gas-phase reaction Ru(C2H5)Cp(CO)2 + cyclo[NHSiH2NHSiH2] → Ru(cyclo[NSiH2NHSiH2])Cp(CO)2 + C2H6, second reactant: a molecular model of a silazane ring of two Si; surface modeled: silicon nitride by transition-state theory with Eckart tunneling on PBE0-D3(BJ)//ωB97X-D3(BJ) (remark: not checked against measurements; a structure keeps a stray imaginary mode) => log10 k at 100 °C (high-pressure limit, k in cm³ molecule⁻¹ s⁻¹) -43.1, log10 k at 200 °C (high-pressure limit, k in cm³ molecule⁻¹ s⁻¹) -37.3, log10 k at 300 °C (high-pressure limit, k in cm³ molecule⁻¹ s⁻¹) -33.5, log10 k at 400 °C (high-pressure limit, k in cm³ molecule⁻¹ s⁻¹) -30.7
gas-phase reaction HfCpCl3 + SiH(OSiH3)3 → Hf(Si(OSiH3)3)CpCl2 + HCl, second reactant: a molecular model of a hydride; surface modeled: silica by transition-state theory with Eckart tunneling on PBE0-D3(BJ)//ωB97X-D3(BJ) (remark: not checked against measurements; another of the model's groups binds in the highest saddle, which may lie too low) => log10 k at 100 °C (high-pressure limit, k in cm³ molecule⁻¹ s⁻¹) -43.6, log10 k at 200 °C (high-pressure limit, k in cm³ molecule⁻¹ s⁻¹) -37.9, log10 k at 300 °C (high-pressure limit, k in cm³ molecule⁻¹ s⁻¹) -34.2, log10 k at 400 °C (high-pressure limit, k in cm³ molecule⁻¹ s⁻¹) -31.6
gas-phase reaction WCl5 + Si(OCH3)(OSiH3)3 → W(OSi(OSiH3)3)Cl4 + CH3Cl, second reactant: a molecular model of a methoxy group; surface modeled: silica by transition-state theory with Eckart tunneling on r2SCAN-D4//ωB97X-D3(BJ) (remark: not checked against measurements; strong spin-orbit coupling is left out) => log10 k at 100 °C (high-pressure limit, k in cm³ molecule⁻¹ s⁻¹) -21.3, log10 k at 200 °C (high-pressure limit, k in cm³ molecule⁻¹ s⁻¹) -20.2, log10 k at 300 °C (high-pressure limit, k in cm³ molecule⁻¹ s⁻¹) -19.4, log10 k at 400 °C (high-pressure limit, k in cm³ molecule⁻¹ s⁻¹) -18.8
gas-phase reaction Al(CH3CH(CH3)O)(CH3)2 + HOSiH2OSiH2OH → Al(OSiH2OSiH2OH)(CH3CH(CH3)O)(CH3) + CH4, path: direct proton transfer from the second OH; second reactant: a molecular model of a pair of neighbouring silanols; surface modeled: silica by transition-state theory with Eckart tunneling on r2SCAN-D4//ωB97X-D3(BJ) (remark: not checked against measurements; overstated, as the saddle lies below the reactants) => log10 k at 100 °C (high-pressure limit, k in cm³ molecule⁻¹ s⁻¹) -9.6, log10 k at 200 °C (high-pressure limit, k in cm³ molecule⁻¹ s⁻¹) -10.8, log10 k at 300 °C (high-pressure limit, k in cm³ molecule⁻¹ s⁻¹) -11.9, log10 k at 400 °C (high-pressure limit, k in cm³ molecule⁻¹ s⁻¹) -12.7
gas-phase reaction H2O + SiF(OSiH3)3 → HF + Si(OH)(OSiH3)3, second reactant: a molecular model of a fluoride; surface modeled: silica by transition-state theory with Eckart tunneling on ωB97M-V//ωB97X-D3(BJ) (remark: not checked against measurements) => log10 k at 100 °C (high-pressure limit, k in cm³ molecule⁻¹ s⁻¹) -28.9, log10 k at 200 °C (high-pressure limit, k in cm³ molecule⁻¹ s⁻¹) -25.8, log10 k at 300 °C (high-pressure limit, k in cm³ molecule⁻¹ s⁻¹) -23.7, log10 k at 400 °C (high-pressure limit, k in cm³ molecule⁻¹ s⁻¹) -22.2
gas-phase reaction WCl5 + B(OH)(OSiH3)2 → W(OB(OSiH3)2)Cl4 + HCl, second reactant: a molecular model of boron's hydroxyl; surface modeled: silica by transition-state theory with Eckart tunneling on PBE0-D3(BJ)//ωB97X-D3(BJ) (remark: not checked against measurements; strong spin-orbit coupling is left out) => log10 k at 100 °C (high-pressure limit, k in cm³ molecule⁻¹ s⁻¹) -17.2, log10 k at 200 °C (high-pressure limit, k in cm³ molecule⁻¹ s⁻¹) -16.9, log10 k at 300 °C (high-pressure limit, k in cm³ molecule⁻¹ s⁻¹) -16.6, log10 k at 400 °C (high-pressure limit, k in cm³ molecule⁻¹ s⁻¹) -16.4
gas-phase proton-transfer reaction Ga(C2H5)3 + CH3OH → Ga(C2H5)2(CH3O) + C2H6 by transition-state theory with Eckart tunneling on PBE0-D3(BJ)//ωB97X-D3(BJ) (remark: the same calculation in ωB97M-V missed its lab check on rates) => log10 k at 100 °C (high-pressure limit, k in cm³ molecule⁻¹ s⁻¹) -18.0, log10 k at 200 °C (high-pressure limit, k in cm³ molecule⁻¹ s⁻¹) -17.3, log10 k at 300 °C (high-pressure limit, k in cm³ molecule⁻¹ s⁻¹) -16.8, log10 k at 400 °C (high-pressure limit, k in cm³ molecule⁻¹ s⁻¹) -16.4
gas-phase protolysis IrCp(CO)2 + N2H4 → Ir(NH2NH)(CO)2 + CpH by transition-state theory with Eckart tunneling on PW6B95-D3(BJ)//ωB97X-D3(BJ) (remark: the same calculation in ωB97M-V missed its lab check on rates) => log10 k at 100 °C (high-pressure limit, k in cm³ molecule⁻¹ s⁻¹) -31.1, log10 k at 200 °C (high-pressure limit, k in cm³ molecule⁻¹ s⁻¹) -27.6, log10 k at 300 °C (high-pressure limit, k in cm³ molecule⁻¹ s⁻¹) -25.2, log10 k at 400 °C (high-pressure limit, k in cm³ molecule⁻¹ s⁻¹) -23.6
the gas-phase oxidative addition Rh(C2H4)Cp + H2 → RhH2(C2H4)Cp by transition-state theory with Eckart tunneling on ωB97M-V//ωB97X-D3(BJ) (remark: this method missed its lab check on rates; in ωB97M-V at 300 °C it's limited by collisions, so only an upper bound; overstated, as the saddle lies below the reactants; may be far slower at low pressure) => log10 k at 100 °C (high-pressure limit, k in cm³ molecule⁻¹ s⁻¹) -8.8, log10 k at 200 °C (high-pressure limit, k in cm³ molecule⁻¹ s⁻¹) -8.8, log10 k at 300 °C (high-pressure limit, k in cm³ molecule⁻¹ s⁻¹) -8.7, log10 k at 400 °C (high-pressure limit, k in cm³ molecule⁻¹ s⁻¹) -8.7
the gas-phase reaction HN(CH3)2 + cyclo[OSiH2OSiH2] → CH3N(CH3)SiH2OSiH2OH, second reactant: a molecular model of a siloxane ring of two Si; surface modeled: silica by transition-state theory with Eckart tunneling on r2SCAN-D4//ωB97X-D3(BJ) (remark: not checked against measurements; overstated, as the saddle lies below the reactants) => log10 k at 100 °C (high-pressure limit, k in cm³ molecule⁻¹ s⁻¹) -14.6, log10 k at 200 °C (high-pressure limit, k in cm³ molecule⁻¹ s⁻¹) -14.6, log10 k at 300 °C (high-pressure limit, k in cm³ molecule⁻¹ s⁻¹) -14.5, log10 k at 400 °C (high-pressure limit, k in cm³ molecule⁻¹ s⁻¹) -14.4
gas-phase proton-transfer reaction SiH2Cl2 + (CH3)3CNH2 → SiH2ClNHC(CH3)3 + HCl by transition-state theory with Eckart tunneling on CCSD(T)//ωB97X-D3(BJ) (remark: the same calculation in ωB97M-V missed its lab check on rates) => log10 k at 100 °C (high-pressure limit, k in cm³ molecule⁻¹ s⁻¹) -18.1, log10 k at 200 °C (high-pressure limit, k in cm³ molecule⁻¹ s⁻¹) -17.5, log10 k at 300 °C (high-pressure limit, k in cm³ molecule⁻¹ s⁻¹) -17.1, log10 k at 400 °C (high-pressure limit, k in cm³ molecule⁻¹ s⁻¹) -16.8
gas-phase oxidative addition Ru(dmbd)(CO)2 + H2 → RuH2(dmbd)(CO)2, dmbd: 2,3-dimethylbutadiene by transition-state theory with Eckart tunneling on r2SCAN-D4//ωB97X-D3(BJ) (remark: the same calculation in ωB97M-V missed its lab check on rates; in ωB97M-V at 300 °C it's limited by collisions, so only an upper bound; a lower saddle may exist; overstated, as the saddle lies below the reactants; may be far slower at low pressure) => log10 k at 100 °C (high-pressure limit, k in cm³ molecule⁻¹ s⁻¹) -8.8, log10 k at 200 °C (high-pressure limit, k in cm³ molecule⁻¹ s⁻¹) -8.8, log10 k at 300 °C (high-pressure limit, k in cm³ molecule⁻¹ s⁻¹) -8.9, log10 k at 400 °C (high-pressure limit, k in cm³ molecule⁻¹ s⁻¹) -9.3